DFT results

At the r²SCAN level, interstitial H near the a-HfO₂/a-SiO₂ interface (4.0 Å into the amorphous HfO2 from interface 1, bonded to 1 O at charge +2, bonded to 3 Hf at charge -1) (remark: one site in one model; a metastable level in HSE06; the H stays a proton, with its electrons on the stack's own atoms; its depth differs with its charge; the same calculation in HSE06 missed its lab check) shows a (0/-1) charge transition level above the a-HfO₂ VBM of 1.43 eV.
According to HSE06, oxygen vacancy near the a-HfO₂/a-Al₂O₃ interface (0.1 Å into the amorphous Al2O3 from interface 1) (remark: one site in one model; one charge is only metastable; the glass itself may hold the carrier; this method missed its lab check) has a (-1/-2) charge transition level above the a-HfO₂ VBM of 5.53 eV.